Calculated properties

gaseous SnMe3(OSiH3), name: trimethyl(siloxo)tin | G0W0@ωB97X-D3(BJ)//ωB97X-D3(BJ) (remark: not checked against measurements) | binding energy of occupied level 2, counted from the highest, with levels of like energy grouped 10.4 eV | binding energy of occupied level 3, counted from the highest, with levels of like energy grouped 11.2 eV | binding energy of occupied level 4, counted from the highest, with levels of like energy grouped 12.9 eV | binding energy of occupied level 5, counted from the highest, with levels of like energy grouped 13.1 eV | binding energy of occupied level 6, counted from the highest, with levels of like energy grouped 14.2 eV | binding energy of occupied level 7, counted from the highest, with levels of like energy grouped 14.5 eV
gaseous InH(OH)2, name: hydridodihydroxoindium | G0W0@ωB97X-D3(BJ)//ωB97X-D3(BJ) (remark: not checked against measurements) | binding energy of occupied level 2, counted from the highest, with levels of like energy grouped 11.4 eV | binding energy of occupied level 3, counted from the highest, with levels of like energy grouped 11.6 eV | binding energy of occupied level 4, counted from the highest, with levels of like energy grouped 13.6 eV | binding energy of occupied level 5, counted from the highest, with levels of like energy grouped 15.5 eV | binding energy of occupied level 6, counted from the highest, with levels of like energy grouped 16.4 eV | binding energy of occupied level 7, counted from the highest, with levels of like energy grouped 24.9 eV
gaseous MgCpCl, name: chloro(cyclopentadienyl)magnesium | G0W0@ωB97X-D3(BJ)//ωB97X-D3(BJ) (remark: not checked against measurements) | binding energy of occupied level 2, counted from the highest, with levels of like energy grouped 11.1 eV | binding energy of occupied level 3, counted from the highest, with levels of like energy grouped 12.1 eV | binding energy of occupied level 4, counted from the highest, with levels of like energy grouped 13.6 eV | binding energy of occupied level 5, counted from the highest, with levels of like energy grouped 14.1 eV | binding energy of occupied level 6, counted from the highest, with levels of like energy grouped 14.2 eV | binding energy of occupied level 7, counted from the highest, with levels of like energy grouped 18.0 eV
gaseous Sn(SMe)4, name: tetrakis(methanethiolato)tin | G0W0@ωB97X-D3(BJ)//ωB97X-D3(BJ) (remark: not checked against measurements) | binding energy of occupied level 2, counted from the highest, with levels of like energy grouped 10.2 eV | binding energy of occupied level 3, counted from the highest, with levels of like energy grouped 10.7 eV | binding energy of occupied level 4, counted from the highest, with levels of like energy grouped 12.3 eV | binding energy of occupied level 5, counted from the highest, with levels of like energy grouped 12.5 eV | binding energy of occupied level 6, counted from the highest, with levels of like energy grouped 13.3 eV | binding energy of occupied level 7, counted from the highest, with levels of like energy grouped 14.1 eV
gaseous GaFI2, name: fluorodiiodogallium | G0W0@ωB97X-D3(BJ)//ωB97X-D3(BJ) (remark: not checked against measurements) | binding energy of occupied level 2, counted from the highest, with levels of like energy grouped 10.7 eV | binding energy of occupied level 3, counted from the highest, with levels of like energy grouped 10.9 eV | binding energy of occupied level 4, counted from the highest, with levels of like energy grouped 11.6 eV | binding energy of occupied level 5, counted from the highest, with levels of like energy grouped 13.5 eV | binding energy of occupied level 6, counted from the highest, with levels of like energy grouped 14.5 eV | binding energy of occupied level 7, counted from the highest, with levels of like energy grouped 16.3 eV
gaseous AlF, name: aluminium monofluoride | G0W0@ωB97X-D3(BJ)//ωB97X-D3(BJ) (remark: not checked against measurements) | binding energy of occupied level 2, counted from the highest, with levels of like energy grouped 14.7 eV | binding energy of occupied level 3, counted from the highest, with levels of like energy grouped 16.3 eV | binding energy of occupied level 4, counted from the highest, with levels of like energy grouped 35.7 eV
gaseous SbMe2(tBu), name: (tert-butyl)dimethylantimony | G0W0@ωB97X-D3(BJ)//ωB97X-D3(BJ) (remark: not checked against measurements) | binding energy of occupied level 2, counted from the highest, with levels of like energy grouped 9.6 eV | binding energy of occupied level 3, counted from the highest, with levels of like energy grouped 10.5 eV | binding energy of occupied level 4, counted from the highest, with levels of like energy grouped 11.8 eV | binding energy of occupied level 5, counted from the highest, with levels of like energy grouped 13.1 eV | binding energy of occupied level 6, counted from the highest, with levels of like energy grouped 13.5 eV | binding energy of occupied level 7, counted from the highest, with levels of like energy grouped 13.9 eV
gaseous GaHEt2, name: diethylhydridogallium | G0W0@ωB97X-D3(BJ)//ωB97X-D3(BJ) (remark: not checked against measurements) | binding energy of occupied level 2, counted from the highest, with levels of like energy grouped 10.0 eV | binding energy of occupied level 3, counted from the highest, with levels of like energy grouped 12.4 eV | binding energy of occupied level 4, counted from the highest, with levels of like energy grouped 12.8 eV | binding energy of occupied level 5, counted from the highest, with levels of like energy grouped 13.5 eV | binding energy of occupied level 6, counted from the highest, with levels of like energy grouped 14.5 eV | binding energy of occupied level 7, counted from the highest, with levels of like energy grouped 15.1 eV
gaseous BiF5, name: bismuth pentafluoride | G0W0@ωB97X-D3(BJ)//ωB97X-D3(BJ) (remark: not checked against measurements) | binding energy of occupied level 2, counted from the highest, with levels of like energy grouped 16.0 eV | binding energy of occupied level 3, counted from the highest, with levels of like energy grouped 16.3 eV | binding energy of occupied level 4, counted from the highest, with levels of like energy grouped 16.6 eV | binding energy of occupied level 5, counted from the highest, with levels of like energy grouped 17.9 eV | binding energy of occupied level 6, counted from the highest, with levels of like energy grouped 22.4 eV | binding energy of occupied level 7, counted from the highest, with levels of like energy grouped 37.0 eV
gaseous AlMe2(GeH3), name: (germyl)dimethylaluminium | G0W0@ωB97X-D3(BJ)//ωB97X-D3(BJ) (remark: not checked against measurements) | binding energy of occupied level 2, counted from the highest, with levels of like energy grouped 10.4 eV | binding energy of occupied level 3, counted from the highest, with levels of like energy grouped 11.8 eV | binding energy of occupied level 4, counted from the highest, with levels of like energy grouped 13.2 eV | binding energy of occupied level 5, counted from the highest, with levels of like energy grouped 13.9 eV | binding energy of occupied level 6, counted from the highest, with levels of like energy grouped 14.2 eV | binding energy of occupied level 7, counted from the highest, with levels of like energy grouped 17.8 eV
gaseous SnF4(NHMe2), name: (dimethylamine)tetrafluorotin | G0W0@ωB97X-D3(BJ)//ωB97X-D3(BJ) (remark: not checked against measurements) | binding energy of occupied level 2, counted from the highest, with levels of like energy grouped 13.9 eV | binding energy of occupied level 3, counted from the highest, with levels of like energy grouped 14.2 eV | binding energy of occupied level 4, counted from the highest, with levels of like energy grouped 14.5 eV | binding energy of occupied level 5, counted from the highest, with levels of like energy grouped 14.6 eV | binding energy of occupied level 6, counted from the highest, with levels of like energy grouped 15.0 eV | binding energy of occupied level 7, counted from the highest, with levels of like energy grouped 15.0 eV
gaseous InCl3(PH3), name: trichloro(phosphine)indium | G0W0@ωB97X-D3(BJ)//ωB97X-D3(BJ) (remark: not checked against measurements) | binding energy of occupied level 2, counted from the highest, with levels of like energy grouped 11.5 eV | binding energy of occupied level 3, counted from the highest, with levels of like energy grouped 12.5 eV | binding energy of occupied level 4, counted from the highest, with levels of like energy grouped 12.8 eV | binding energy of occupied level 5, counted from the highest, with levels of like energy grouped 15.2 eV | binding energy of occupied level 6, counted from the highest, with levels of like energy grouped 16.0 eV | binding energy of occupied level 7, counted from the highest, with levels of like energy grouped 23.1 eV
gaseous Mg(SiMe3)Cl, name: chloro(trimethylsilyl)magnesium | G0W0@ωB97X-D3(BJ)//ωB97X-D3(BJ) (remark: not checked against measurements) | binding energy of occupied level 2, counted from the highest, with levels of like energy grouped 10.9 eV | binding energy of occupied level 3, counted from the highest, with levels of like energy grouped 11.1 eV | binding energy of occupied level 4, counted from the highest, with levels of like energy grouped 12.3 eV | binding energy of occupied level 5, counted from the highest, with levels of like energy grouped 13.8 eV | binding energy of occupied level 6, counted from the highest, with levels of like energy grouped 14.5 eV | binding energy of occupied level 7, counted from the highest, with levels of like energy grouped 15.5 eV
gaseous InF2Cl, name: chlorodifluoroindium | G0W0@ωB97X-D3(BJ)//ωB97X-D3(BJ) (remark: not checked against measurements) | binding energy of occupied level 2, counted from the highest, with levels of like energy grouped 12.8 eV | binding energy of occupied level 3, counted from the highest, with levels of like energy grouped 13.6 eV | binding energy of occupied level 4, counted from the highest, with levels of like energy grouped 14.3 eV | binding energy of occupied level 5, counted from the highest, with levels of like energy grouped 14.8 eV | binding energy of occupied level 6, counted from the highest, with levels of like energy grouped 14.8 eV | binding energy of occupied level 7, counted from the highest, with levels of like energy grouped 16.5 eV
gaseous SnF4(PH3), name: tetrafluoro(phosphine)tin | G0W0@ωB97X-D3(BJ)//ωB97X-D3(BJ) (remark: not checked against measurements) | binding energy of occupied level 2, counted from the highest, with levels of like energy grouped 14.3 eV | binding energy of occupied level 3, counted from the highest, with levels of like energy grouped 14.8 eV | binding energy of occupied level 4, counted from the highest, with levels of like energy grouped 16.0 eV | binding energy of occupied level 5, counted from the highest, with levels of like energy grouped 16.2 eV | binding energy of occupied level 6, counted from the highest, with levels of like energy grouped 18.6 eV | binding energy of occupied level 7, counted from the highest, with levels of like energy grouped 23.3 eV
gaseous InBr3(NHMe2), name: tribromo(dimethylamine)indium | G0W0@ωB97X-D3(BJ)//ωB97X-D3(BJ) (remark: not checked against measurements) | binding energy of occupied level 2, counted from the highest, with levels of like energy grouped 10.4 eV | binding energy of occupied level 3, counted from the highest, with levels of like energy grouped 10.6 eV | binding energy of occupied level 4, counted from the highest, with levels of like energy grouped 11.6 eV | binding energy of occupied level 5, counted from the highest, with levels of like energy grouped 11.9 eV | binding energy of occupied level 6, counted from the highest, with levels of like energy grouped 14.3 eV | binding energy of occupied level 7, counted from the highest, with levels of like energy grouped 14.6 eV
gaseous InCl2(dmae), name: dichloro(2-dimethylaminoethoxo)indium | G0W0@ωB97X-D3(BJ)//ωB97X-D3(BJ) (remark: not checked against measurements) | binding energy of occupied level 2, counted from the highest, with levels of like energy grouped 10.3 eV | binding energy of occupied level 3, counted from the highest, with levels of like energy grouped 11.0 eV | binding energy of occupied level 4, counted from the highest, with levels of like energy grouped 11.1 eV | binding energy of occupied level 5, counted from the highest, with levels of like energy grouped 11.4 eV | binding energy of occupied level 6, counted from the highest, with levels of like energy grouped 11.7 eV | binding energy of occupied level 7, counted from the highest, with levels of like energy grouped 12.1 eV